Computed values

When near-interface oxygen vacancy in a-Al2O3/a-InGa3Zn2O8 (1.9 Å into the amorphous Al2O3 from interface 2, total charge +2, reaction: H in the O vacancy + H on a nearby anion → the vacancy + H2) is calculated with r2SCAN (remark: one path at one site in one model; not checked against measurements), the forward barrier is 1.04 eV, the reverse barrier is 0.58 eV and the reaction energy (final less initial state) is 0.45 eV.
We ran harmonic transition-state theory on optB88-vdW//rev-vdW-DF2 on the reaction Al(N(CH3)2)* → Al* + N(CH3)2* on Al-terminated γ-TiAl(110) (remark: the same calculation in rev-vdW-DF2 missed its lab check on barriers) and found that its log10 of the forward rate constant in s⁻¹ (200 °C) is 3.8, its log10 of the forward rate constant in s⁻¹ (300 °C) is 5.6, its log10 of the forward rate constant in s⁻¹ (400 °C) is 6.9 and its log10 of the backward rate constant in s⁻¹ (300 °C, per site at unit coverages) is 9.0.
We ran HSE06 (relaxed in HSE06) on interstitial oxygen in low-density amorphous InGaZnO4 (4.75 g/cm³) (at a site where it rests at charge 0 as a peroxide ion, with O bonded to Zn at 1.96 Å, Ga at 2.13 Å, and O bonded to Zn at 2.02 Å, In at 2.16 Å) (remark: a learned potential made the glass; not checked against measurements, and a related check on crystals missed; the RPA puts such levels lower in energy; one site in one model) and found that its transition level below conduction band (0/-2) is 0.97 eV.
When a Zn atom (bonded to 4 O; 2.84 Å from the defect) at interstitial H (charge -1; as a hydroxyl; nearest metals In at 2.6 Å, In at 2.7 Å, In at 2.7 Å, Zn at 2.8 Å and Ga at 2.9 Å) in In-Ga-Zn oxide (amorphous, 5:1:6 metal atomic ratio) is calculated with LAK on r2SCAN geometries (remark: such values missed their lab check; a learned potential made the glass; metals trap two of the electrons, and in HSE06 such forms are almost never as stable as charge +1; includes a lasting rearrangement of the glass; the sign means little, as η is near 1), the quadrupole coupling C_Q of ⁶⁷Zn is -17.9 MHz.
We ran rev-vdW-DF2 on the dissociation of adsorbed CH3C(CH2)(CH3)NH2 into adsorbed CH3C(CH)(CH3)NH2 and H on Ir(111) (remark: this method missed its lab check) and found that its activation barrier from the adsorbed reactant is 0.37 eV.
When Zr(NMe2)4 adsorbed on β-Si3N4(0001) with 6.0 NH2 and 6.0 NH per nm² (adsorbed without dissociation, 0.67/nm²) is calculated with r2SCAN+rVV10, the net Bader charge on the adsorbate is 0.02 e and the vacuum level shift on adsorption is -0.04 eV.
We ran HSE06 on C14 Laves phase KAu2 in P63/mmc (r2SCAN structure) and found that its ballistic conductance per area (across the (0001) plane) is 0.311 ×10¹⁵ S/m², its ballistic conductance per area (across the (10-10) plane) is 0.330 ×10¹⁵ S/m², its ballistic conductance per area (across the (11-20) plane) is 0.344 ×10¹⁵ S/m² and its ballistic conductance per area (across the (10-11) plane) is 0.376 ×10¹⁵ S/m².
When the reaction Ru(dmbd)(CO)3 → Ru(dmbd)(CO)2* + CO* (Ru(dmbd)(CO)3 = tricarbonyl(2,3-dimethylbutadiene)ruthenium) at a full inhibitor layer of acetic acid (bound by AcOH → C2H3O2* + ½ H2; 7.6 per nm²), less one molecule per cell, on pristine Ru(0001) (1.57 nm² supercell, gas pressure 10 Pa) is calculated with transition-state theory on r2SCAN+rVV10 (remark: not checked against measurements; a higher saddle may lie on the way; a spectator ligand has slipped on or left its metal; from a constrained structure, not a true saddle; the inhibitors move aside, over an unknown barrier; the product can fall back, so it assumes a further step that takes 1 s; with estimated vibrations), the log10 of the net rate per site in s⁻¹, ignoring competing reactions (150 °C) is -24.4, the log10 of the net rate per site in s⁻¹, ignoring competing reactions (250 °C) is -22.8 and the log10 of the net rate per site in s⁻¹, ignoring competing reactions (350 °C) is -21.6.
When the reaction Sc* + F* + Sn(acac)2(g) → Sc(acac)* + SnF(acac)(g) at a top Sc atom (originally bonded to 6 F) on ScF3(100) (6-fold coordinated site) (1.62 nm^2 surface supercell) is calculated with r2SCAN+rVV10 (remark: not checked against measurements), the reaction energy of the ligand's uptake is -1.11 eV.
When the aqueous cleavage of the Si-O bond of Si(OH)2(O⁻)-OSiH3 (a cluster model of SiO2 in an alkali) by F⁻ (3 extra explicit H2O, [etchant] = 1 M, associative pathway) is calculated with ωB97M-V/SMD//B3LYP-D4 (remark: this method missed its lab check; continuum solvation is poor at so high a charge), the Gibbs energy barrier at 25 °C (largest rise from the reactants or any minimum reached first) is 57.5 kJ/mol, the log10 of the Eyring rate per bond in s⁻¹ (25 °C, 1 mol/L of etchant) is 2.7 and the log10 of the second-order Eyring rate constant per bond in L mol⁻¹ s⁻¹ (25 °C, dilute limit) is 2.7.
When a Mg–vacancy defect pair (Mg_In–V_In) in bixbyite indium sesquioxide (charge 0, spin 1, on the In site with 6 O at a mean 2.18 Å and the In site with 6 O at a mean 2.19 Å, about C1 symmetry, nucleus: In with 5 O at 2.09 to 2.16 Å, 3.71 Å from the atom with the most spin) is calculated with r2SCAN on HSE06 geometries, the quadrupole coupling eQVzz/h of ¹¹⁵In is 242 MHz and the net spin on the atom (in its Voronoi cell) is 0.002 electrons.
When SiCl2 adsorbed on Ni(111) is calculated with rev-vdW-DF2, the shortest bond from adsorbate Cl to surface Ni is 2.48 Å, the shortest bond from adsorbate Si to surface Ni is 2.18 Å and the longest Cl-Si bond length within the adsorbate is 2.17 Å.
When a Ca-on-Mg substitution (Ca_Mg) in cubic MgO (magnesia) in Fm-3m (with 1 × 10²⁰ cm⁻³ of charge-neutral defects) is calculated with HSE06 (partly with r2SCAN force constants) + T-matrix and Boltzmann transport (remark: the same calculation in r2SCAN missed its lab check), the lattice thermal conductivity at 300 K (free paths limited by boundaries to 20 nm) is 17.9 W/(m K), the lattice thermal conductivity at 300 K (free paths limited by boundaries to 100 nm) is 29.0 W/(m K) and the lattice thermal conductivity at 300 K (free paths limited by boundaries to 1000 nm) is 39.6 W/(m K).
When the gas-phase reaction Ta(NEtMe)5 → TaH(NEtMe)4 + MeN=CHMe is calculated with ωB97M-V//PBE0-D3(BJ) (remark: not checked against measurements), the reaction enthalpy at 298 K is 135.7 kJ/mol, the Gibbs energy of reaction at 298 K and 1 bar is 73 kJ/mol, the Gibbs energy of reaction at 500 K and 1 bar is 30 kJ/mol and the Gibbs energy of reaction at 700 K and 1 bar is -12 kJ/mol.
We ran HSE06 + one-dimensional multiphonon theory on a Hf vacancy (V_Hf) in monoclinic hafnium dioxide (μ_tot(q = -1) = 1 μB, μ_tot(q = -2) = 0 μB, q = -1 in a metastable atomic configuration) (remark: one charge is never the lowest (negative U); the host also self-traps holes; from an extrapolated curve; near or past the s-wave limit, so it only shows fast capture; depends on where the coupling is taken; such values missed their lab check badly, and real capture can be far faster) and found that its direct multiphonon capture cross-section at 300 K (hole capture at charge -2) is 1.6e-13 cm², its direct multiphonon capture cross-section at 150 K (hole capture at charge -2) is 2e-13 cm², its direct multiphonon capture cross-section at 450 K (hole capture at charge -2) is 1.4e-13 cm², its direct multiphonon capture coefficient at 300 K (hole capture at charge -2) is 1e-06 cm³/s and its activation energy of the capture cross-section near 300 K (hole capture at charge -2) is -0.01 eV.
When Ti substituting for Si at the coincidence interface of C54 TiSi2(001) with Si-terminated 3C-SiC(111) (most stable site, one antisite atom per 0.59 nm², matched at 3:7 surface cells, rotated by 10.7°, SiC strained by 1.6% and 1%, with a the shortest axis and c the longest) is calculated with r2SCAN (remark: an idealized interface, with no sites tried inside the SiC), the shortest Ti-Si distance from the antisite atom is 2.51 Å, the shortest Ti-Ti distance from the antisite atom is 2.84 Å, the shortest Ti-C distance from the antisite atom is 3.05 Å, the Bader charge of the Ti antisite atom is 1.21 e, the Hirshfeld magnetic moment of the Ti antisite atom is 0.00 μB and the Voronoi volume of the Ti antisite atom is 15.4 Å³.
We ran RPBE//rev-vdW-DF2 on CH3NCH adsorbed on Cu(111) (remark: the same calculation in rev-vdW-DF2 missed its lab check) and found that its formation energy (against CH4(g), NH3(g) and H2(g)) is 3.93 eV.
When the clean NiAl(110) surface after uptake of 1.1 Br atoms/nm² (0.92 nm^2 surface supercell) is calculated with rev-vdW-DF2//r2SCAN+rVV10 (remark: r2SCAN+rVV10 missed its lab check on level shifts), the work function is 4.79 eV and the change in work function from the unmodified surface is -0.10 eV.
When RuO4 adsorbed on a full inhibitor layer of butanoic acid (bound by nPrCOOH + OH* → C4H7O2* + H2O; 0.7 per nm²) on SiOCH model surface of methylated a-SiO2 (2.8 Si-CH3/nm², 1.4 OH/nm²) (simulation cell cross-section 1.45 nm²) is calculated with HSE06-D3(BJ)//r2SCAN+rVV10 (remark: not checked against measurements; one patch of a glass that a learned potential made; the slab may have a lower form), the molecular adsorption energy (negative if bound) is -0.47 eV.
When a single gas-phase pair of neutral Ne and Ir atoms (lowest state found, head-on (180° c.m. scattering), c.m. energies) is calculated with scalar-relativistic r2SCAN (remark: not checked against measurements; lacks spin-orbit coupling, which matters here), the distance of closest approach (at 1 eV) is 2.019 Å, the distance of closest approach (at 3 eV) is 1.742 Å, the distance of closest approach (at 10 eV) is 1.454 Å, the distance of closest approach (at 30 eV) is 1.218 Å and the distance of closest approach (at 100 eV) is 0.962 Å.
When the gas-phase reaction Li(NEtMe) → LiH + MeN=CHMe is calculated with ωB97M-V//PBE0-D3(BJ) (remark: not checked against measurements), the reaction enthalpy at 298 K is 128.6 kJ/mol, the Gibbs energy of reaction at 298 K and 1 bar is 88 kJ/mol, the Gibbs energy of reaction at 500 K and 1 bar is 59 kJ/mol and the Gibbs energy of reaction at 700 K and 1 bar is 30 kJ/mol.
When interstitial C in α-GeSe in Pnma is calculated with r2SCAN+rVV10 with HSE06 band edges (remark: a charge may not be stable; a lower state may be missing), the highest stable charge is 2 e.
We ran ωB97M-V//ωB97X-D3(BJ) on the reactant complex of the gas-phase reaction MoO2Br2 + Si(OOH)(OSiH3)3 → MoO2(OOSi(OSiH3)3)Br + HBr (singlet; second reactant: a molecular model of a hydroperoxide; surface modeled: silica) (remark: not checked against measurements) and found that its enthalpy at 298 K relative to the separated reactants is -48.2 kJ/mol.
When the reaction Mo(C6H6)2 → C12H11Mo* + H* (by C-H scission) at a full inhibitor layer of acetic acid (bound by AcOH → C2H3O2* + ½ H2; 7.4 per nm²), less one molecule per cell, on bare W(110) (1.48 nm² cell) is calculated with optB88-vdW//r2SCAN+rVV10 (remark: not checked against measurements; a higher saddle may lie on the way; a lower path may exist; a spectator ligand has slipped on or left its metal), the activation barrier (from the adsorbed state) is 4.46 eV.